Calculated properties

At the PBEsol on HSE06 bands with spin–orbit coupling level, TiSiC2 (P-4m2, tetragonal) (biaxial ε∥ = -1.6%, (110) plane) (remark: doubtful) shows a 300 K hole mobility μp, avg. over crystal directions of 140.6 cm² V⁻¹ s⁻¹ and a μp normal to the strained plane at room temperature of 121.2 cm² V⁻¹ s⁻¹.